Si(100)-(2×1), with one F on each dimer atom, C atom (bonded to 3 H and Si; one of 3 alike) of intact adsorbed SiMe3(NMe2), coverage 0.85 per nm² by r2SCAN ΔSCF on r2SCAN+rVV10 geometries (remark: its lab check passed, but had no case like this) -> C 1s binding energy (referenced to the vacuum level of the adsorbate-free surface, calibrated to one measured line) 290.37 eV
gas-phase DEA pathway of Nb(OH)4 with Nb(OH)3⁻ as the ionic fragment and OH as the neutral fragment by PBE0-D3(BJ)//ωB97X-D3(BJ) (remark: not checked against measurements) -> 0 K thermochemical threshold energy 4.09 eV
a-Si$_{3}$N$_{4}$ with an areal density of 4.3 per nm² for NH$_{2}$ and 4.3 per nm² for NH, HfCl4 adsorbed on a full inhibitor layer of HCOOH (bound by HCOOH + NH2* → CHO2* + NH3; 4.3 per nm²), surface cell area 1.16 nm² by transition-state theory on ωB97M-V//r2SCAN+rVV10 (remark: not checked against measurements; one patch of a glass that a learned potential made; the slab has a lower form; with estimated vibrations) -> Arrhenius desorption activation energy of the intact molecule at 250 °C 1.78 eV, log10(k$_{des}$/s⁻¹) for molecular desorption at 150 °C -4.1, log10(k$_{des}$/s⁻¹) for molecular desorption at 250 °C -0.1, log10(k$_{des}$/s⁻¹) for molecular desorption at 350 °C 2.7
NH2 adsorbed on AlN(0001), with NH2 on three in four of the top Al atoms and NH3 on the rest, intact molecule, surface coverage 1.00 nm^-2 by RPBE-D3//r2SCAN+rVV10 (remark: not checked against measurements; the slab has an unscreened polarization field) -> E$_{slab}$+ads − E$_{slab}$ − E$_{ads}$,free -0.24 eV
interstitial F segregated to the (103)[010] STGB of C11b-structured MoSi$_{2}$, one impurity atom per 0.99 nm² by RPBE (remark: not checked against measurements) -> change in ideal work of separation per segregant atom, Rice-Wang thermodynamic model, segregant remaining at its as-fractured site (negative if embrittling) -4.68 eV
bcc Mo(110) / Si-terminated fluorite CoSi2(111) junction, stacking from bottom to top, 12:7 coincidence cell, strain ≤ 1.7%, close-packed rows rotated by 24° from one crystal to the next by r²SCAN (remark: an idealized interface) -> interface interlayer spacing, Mo below, CoSi$_{2}$ above 2.06 Å, nearest-neighbour Mo–Si distance from the lower Mo to the upper CoSi$_{2}$ 2.39 Å, nearest-neighbour Mo–Co distance from the lower Mo to the upper CoSi$_{2}$ 2.76 Å
OOH on Pt(111) by rev-vdW-DF2 (remark: this method missed its lab check; some starts fell apart, so it may be short-lived) -> formation energy (reference species: H$_{2}$O(g), H$_{2}$(g)) 3.55 eV
interstitial molecular O$_{2}$ in amorphous In-Ga-Zn-O with In:Ga:Zn of 2:1:3 by HSE (remark: a learned potential made the glass; not checked against measurements, and a related check on crystals missed) -> standard deviation over sites beside voids of the effective correlation energy U 0.39 eV
the reaction Al(C2H5)2* + Ta(CH3)3Cl2* → Al(C2H5)2Cl* + Ta(CH3)3Cl* on Al-terminated Al3Ta(110) by harmonic transition-state theory on rev-vdW-DF2 (remark: this method missed its lab check on barriers; an adsorbed state has a lower form, perhaps behind a barrier; a lower minimum lies just before the saddle) -> base-10 logarithm of the per-site forward rate constant in s⁻¹ at 200 °C and unit coverages 13.0, base-10 logarithm of the per-site forward rate constant in s⁻¹ at 300 °C and unit coverages 13.1, base-10 logarithm of the per-site forward rate constant in s⁻¹ at 400 °C and unit coverages 13.1
A15 V3Si (space group Pm-3n) by r2SCAN+rVV10//rev-vdW-DF2 -> ΔH$_{f}$ -0.52 eV/atom [measured: formation enthalpy = -150.62 kJ/mol (298 K)]
isolated neutral Ba–Bi diatomic system, lowest-energy state found, classical scattering from the repulsive branch, as a function of c.m. collision energy by scalar-relativistic MP2 (remark: not checked against measurements) -> transport cross-section σ$_{tr}$ at E = 100 eV 6.79 Å², transport cross-section σ$_{tr}$ at E = 300 eV 4.27 Å², transport cross-section σ$_{tr}$ at E = 1000 eV 2.42 Å², transport cross-section σ$_{tr}$ at E = 3000 eV 1.34 Å²
amorphous In-Ga-Zn oxide (In:Ga:Zn = 5:1:3), O atom (of a hydroxyl; neighbours Ga at 1.89 Å (which has 4 O), In at 2.16 Å (6 O); H at 1.010 Å; 1.01 Å from the defect) at interstitial H (charge -1; as a hydroxyl; nearest metals Ga at 2.4 Å, Ga at 2.5 Å, In at 2.6 Å, Zn at 3.0 Å and In at 3.1 Å) by r2SCAN ΔSCF (remark: a learned potential made the glass; it may ionize in a larger cell; metals trap two of the electrons, and in HSE06 such forms are almost never as stable as charge +1; includes a lasting rearrangement of the glass; without the cell's charged background, about 0.2 eV higher per unit of positive charge) -> E$_{B}$(O 1s) − ⟨E$_{B}$(O 1s, defect-free film)⟩ 1.61 eV
NiSi (nickel monosilicide) (space group Pnma, #62), Ni-Si divacancy by r²SCAN (remark: not checked against measurements) -> migration volume ΔV$_{m}$ (∥ a) -3.4 Å3, Vineyard attempt frequency along a 160 THz, magnitude of the imaginary frequency at the saddle point for migration along a 2.8 THz
wurtzite gallium nitride, H–F complex (H$_{\mathrm{i}}$–F$_{\mathrm{i}}$), charge 0, Cs symmetry, local vibrational mode: the 2nd highest of 8, a bend or wag of H across its bond to N by HSE06 at r2SCAN's lattice -> harmonic frequency ω 1015 cm-1
bare Co(0001), ordered monolayer of the phosphonic acid C8H19O3P (R-PO(OH)2 → RPO3H* + ½ H2, R = octyl), 3.81 molecules per nm², 1 per cell by r2SCAN+rVV10 on rev-vdW-DF2 geometries (remark: this kind of calculation missed its lab check; such changes were mostly too negative) -> change in work function after coating (Δφ) -1.55 eV
the reaction Cu(dmap)2* → Cu(CH3N(CH3)CH2CH(CH2)O)(dmap)* + H* on Al-terminated θ-CuAl2(001) precovered with 5.5 CH3 per nm², 1.83 nm² cell, dmap: 1-dimethylamino-2-propoxide by r2SCAN+rVV10//rev-vdW-DF2 (remark: the same calculation in rev-vdW-DF2 missed its lab check on clean surfaces' barriers; the surface itself rearranges; the layer rearranges into a higher form than its reference, and a lower one may exist; it binds differently on the clean surface) -> change in transition-state energy from the clean surface, with both energies relative to the gas 0.98 eV
Mg substituting for one Mo atom at a depth of 4.6 Å in Mo(100) by BEEF-vdW on rescaled rev-vdW-DF2 geometries (remark: the same calculation in rev-vdW-DF2 missed its lab check on pure metals; run without spin, though it may be magnetic) -> formation energy of substitutional Mg on the Mo site (referenced to the elemental solids) 1.24 eV
adsorbed I atom on Ru(0001) by detailed balance with unit sticking on RPBE//rev-vdW-DF2 (remark: the same calculation in rev-vdW-DF2 missed its lab check on binding energies) -> log10(k$_{d}$/s⁻¹) for desorption at 200 °C -17.0, log10(k$_{d}$/s⁻¹) for desorption at 300 °C -11.6, log10(k$_{d}$/s⁻¹) for desorption at 400 °C -7.8
O lattice diffusion in face-centred cubic Al by RPBE (remark: the same calculation in r2SCAN missed its lab check) -> total activation energy for diffusion 1.01 eV
OH/m-HfO$_{2}$(001) (clean surface), intact molecule, surface coverage 0.95 nm^-2 by RPBE-D3//r2SCAN+rVV10 (remark: not checked against measurements; the surface is metastable, as it has a lower form; a bond of the surface opens) -> E$_{slab}$+ads − E$_{slab}$ − E$_{ads}$,free -2.28 eV
IrF$_{6}$(g) + 8 Al(CH$_{3}$)$_{2}$Cl(g) → IrAl(s) + 4 Al(CH$_{3}$)Cl$_{2}$(g) + 3 Al(CH$_{3}$)F$_{2}$(g) + 9 CH$_{3}$(g) by rev-vdW-DF2 (remark: this method missed its lab check, putting depositions too far uphill) -> reaction energy (electronic) 0.84 eV, Δ$_{r}$G at 200 °C, p$_{i}$ = 1 bar for every gas -4.43 eV, Δ$_{r}$G at 300 °C, p$_{i}$ = 1 bar for every gas -5.36 eV, Δ$_{r}$G at 400 °C, p$_{i}$ = 1 bar for every gas -6.29 eV
gaseous CrO2HEt, name: ethylhydridodioxochromium by binary-encounter-Bethe (BEB) theory on Hartree-Fock orbitals with an ωB97M-V threshold (remark: not checked against measurements; its ionization threshold is unsure; Hartree-Fock's electronic state may differ from DFT's) -> total electron impact ionisation cross-section at 100 eV 10.9 Å², total electron impact ionisation cross-section at 200 eV 9.26 Å², total electron impact ionisation cross-section at 500 eV 5.77 Å², total electron impact ionisation cross-section at 1000 eV 3.59 Å²
isolated neutral Ne–Nb diatomic system, lowest-energy state found, with respect to the isolated atoms by scalar-relativistic Hartree-Fock (remark: not checked against measurements) -> interaction energy at a separation of 0.5 Å 847.7 eV, interaction energy at a separation of 0.6 Å 474.9 eV, interaction energy at a separation of 0.7 Å 270.7 eV, interaction energy at a separation of 0.8 Å 162.8 eV, interaction energy at a separation of 0.9 Å 103.6 eV, interaction energy at a separation of 1 Å 68.87 eV
InGaZnO$_{4}$ in a low-density amorphous state at 5.53 g/cm³, Ga atom (bonded to 4 O; 3.87 Å from the defect) at an O vacancy holding one H (charge +1; as H on metal; the missing O was bonded to 1 In, 1 Ga and 1 Zn; nearest metals Zn at 1.9 Å, In at 2.1 Å, Ga at 2.7 Å, Zn at 3.4 Å and Zn at 3.4 Å) by LAK on r2SCAN geometries (remark: such values missed their lab check; a learned potential made the glass; includes a lasting rearrangement of the glass) -> ⁷¹Ga quadrupolar coupling constant C_Q 16.7 MHz
short-circuited Ag(111)/Hf$_{0.5}$Zr$_{0.5}$O$_{2}$(111)/Ag(111) capacitor with the film in the ferroelectric Pca2_1 phase, monodomain ordered-alloy ferroelectric 6 cation layers thick, fcc Ag constrained to its in-plane lattice, abrupt interfaces, polarization with respect to Fm-3m fluorite by TASK on r2SCAN+rVV10 geometries (remark: the same calculation in r2SCAN+rVV10 missed its lab check; the electrode is strained by up to 6.6%; an electrode reconstructed; includes any change in the interface's bonding) -> switching-induced shift of the electron injection barrier (P away from minus toward the electrode) 0.77 eV
amorphous Ga-Zn-O with Ga:Zn = 1:1, O atom (bonded to 1 Ga and 3 Zn; to 4 Zn without the defect; 3.63 Å from the defect) at an O vacancy holding one H (charge +1; as H on metal; the missing O was bonded to 1 Ga and 3 Zn; nearest metals Zn at 1.7 Å, Zn at 1.8 Å, Zn at 2.6 Å, Ga at 3.2 Å and Ga at 3.2 Å) by LAK on r2SCAN geometries (remark: such values missed their lab check; a learned potential made the glass; includes a lasting rearrangement of the glass) -> ¹⁷O quadrupole coupling constant (C_Q) 1.15 MHz
(101)-oriented α-cristobalite SiO$_{2}$ with a single-silanol surface concentration of 4.9 × 10¹⁴ cm⁻², surface O atom (bonded to Si, and to Si of the adsorbate; 0.4 Å below the adsorbate-free surface's top heavy atom) beside the adsorbed product of the step O-SiMe3* + SiCl4 → O-SiCl3* + SiMe3Cl (earlier: SiMe3(NMe2) binds at O-H and loses NMe2 as HNMe2), adsorbed at a surface density of 0.61 × 10¹⁴ per cm² by r2SCAN on r2SCAN+rVV10 geometries (remark: the product may have lower forms) -> Bader charge on O in the ground state -1.62 e, atoms-in-molecules (AIM) charge on O with the core vacancy present and its charge counted -0.92 e
gas-phase ligand exchange Ru(EtCp)2 + AlH3 → RuH(EtCp) + AlH2(EtCp) by transition-state theory with Eckart tunneling on r2SCAN-D4//ωB97X-D3(BJ) (remark: not checked against measurements; in ωB97M-V at 300 °C it's limited by the products' separation, so only an upper bound) -> log10 of the bimolecular rate constant in cm³/(molecule·s) at 100 °C (high-pressure limit) -43.3, log10 of the bimolecular rate constant in cm³/(molecule·s) at 200 °C (high-pressure limit) -35.3, log10 of the bimolecular rate constant in cm³/(molecule·s) at 300 °C (high-pressure limit) -30.0, log10 of the bimolecular rate constant in cm³/(molecule·s) at 400 °C (high-pressure limit) -26.4
decomposition SiH$_{2}$I* → SiHI* + H* over MnP-structured RhSi (011), Si termination, axes b < a < c by rev-vdW-DF2 (remark: not checked against measurements) -> reaction energy relative to isolated adsorbed species, without coadsorbate interactions -0.07 eV
beta-silicon carbide, Ni dopant on a Si site (Ni$_{\mathrm{Si}}$), charge state +2, free-carrier scattering neglected, defect concentration 1 × 10²⁰ cm⁻³ by PBEsol (partly with r2SCAN force constants) + T-matrix and Boltzmann transport (remark: the same calculation in r2SCAN missed its lab check on dopants that give free carriers; the defect's scattering is probably a little low; may not be converged in the phonon mesh; from a small supercell, whose images affect the defect strongly) -> lattice thermal conductivity κ$_{L}$ at 200 K 343 W/(m K), lattice thermal conductivity κ$_{L}$ at 400 K 174 W/(m K), lattice thermal conductivity κ$_{L}$ at 600 K 122 W/(m K)
amorphous Ta$_{2}$O$_{5}$ surface with an OH density of 4.7 nm⁻², reaction [C4H12NSi]* + Ru(tmm)(CO)3 → [C4H12NSi]Ru(tmm)(CO)2* + CO (Ru(tmm)(CO)3 = tricarbonyl(trimethylenemethane)ruthenium) at a full inhibitor layer of bis(dimethylamino)dimethylsilane (bound by SiMe2(NMe2)2 + H* → SiC4H12N* + C2H7N; 3.1 per nm²), less one molecule per cell,, 1.27 nm² slab cell, gas phase at 10 Pa by transition-state theory on rev-vdW-DF2//r2SCAN+rVV10 (remark: not checked against measurements; an unconfirmed saddle; one patch of a glass that a learned potential made; the slab has a lower form; with estimated vibrations) -> base-10 logarithm of the per-site net rate in s⁻¹ at 150 °C, assuming no competing reactions -18.6, base-10 logarithm of the per-site net rate in s⁻¹ at 250 °C, assuming no competing reactions -15.2, base-10 logarithm of the per-site net rate in s⁻¹ at 350 °C, assuming no competing reactions -12.8
gas-phase dissociative ionization e⁻ + AlMe2(NHMe) → AlMe2 + NHMe⁺ (rearranged) + 2 e⁻ by CCSD(T)//ωB97X-D3(BJ) (remark: not checked against measurements) -> 0 K thermochemical threshold energy 10.36 eV